Simulation summary

| formula | space group | method | E_f [eV per atom] |
|---|---|---|---|
| NiAsO3 | P1 | r2SCAN+U | -1.3 |